Calculated properties

Q: What does B3LYP-D4/C-PCM give for the first transition state in the aqueous cleavage of the Al-Sb bond of AlCl2(H2O)-SbH2 (a cluster model of AlSb) by HBr (3 further explicit waters, etchant at 1 mol/L, its parts already together, direct path with no adduct; at this point: H transfer)?
A: The internuclear distance of the scissile Al–Sb bond to the leaving group is 2.656 Å and the unsigned wavenumber of the imaginary mode is 1010 cm-1.